First-principles data

HSE06 hybrid DFT gives Cs2MnF2Cl4 in I4/mmm a computed band gap E_g of 2.13 eV.
r2SCAN meta-GGA gives substitutional nickel on the aluminum site (site 2 of 3) in gallium aluminum phosphide GaAl5P6 in R3, rhombohedral (1/20 substitution) a lattice parameter along the a axis of 6.675 Å, a unit-cell parameter c of 19.02 Å, a ⟨d⟩ from the doped site to its 4 NNs of 2.278 Å and a relative variation of the volume per atom of -0.637 %.
PET-OMat-S (machine-learned potential) predicts that neutral antisite gold on the calcium sublattice in Ca-Au-Al compound CaAuAl in P31m, trigonal (27 atoms per supercell, pure elements as reference) has an energy of formation of 1.25 eV.
r2SCAN meta-GGA gives the bismuth copper oxide Bi2CuO4 in I4/mmm, tetragonal a DOS near E_F (about ±0.4 eV) of 0.203 states/eV per atom.
GGA-PBEsol predicts that Ba2LiAgCu2As4 in P-4m2, tetragonal has a computed band gap E_g of 0.00 eV.
HSE03 gives a (110)-oriented surface of Ca-Zr-Ir compound CaZrIr2 in P4/mmm, tetragonal (thickness t = 4.5 Å) a computed band gap E_g of 0.00 eV.
HSEsol gives a (100)-oriented surface of Pd-Ag compound Pd3Ag4 in Immm, orthorhombic (thickness t = 4.2 Å) (remark: doubtful) a work function φ of 4.48 eV.
GGA-PBEsol predicts that ordered Sn0.5Ge0.5 in P-1, triclinic has a DOS near E_F (about ±0.4 eV) of 0.083 states/eV per atom.
HSE06 hybrid DFT predicts that the (100) surface of YPtAg2 in I4/mmm (4.0 Å film) has a work function φ of 3.33 eV.
DFT-LDA gives Sn substituting for Ga (site 4 of 6) in Ga3AlN3As in Pm (1 in 12) (remark: doubtful: it includes the strain energy of another functional's geometry) a ΔE_sub of 1.21 eV.
HSE06 hybrid DFT gives a neutral palladium monovacancy (site 4 of 4) in Mg-Pd-Cu compound MgPd9Cu2 in P4/mmm, tetragonal (48-atom supercell) a DOS near E_F (about ±0.4 eV) of 0.620 states/eV per atom.
r2SCAN+SOC predicts that a (110)-oriented surface of Zr-Al compound Zr4Al in I4/m, tetragonal (thickness t = 9.9 Å) has a work function φ of 3.34 eV.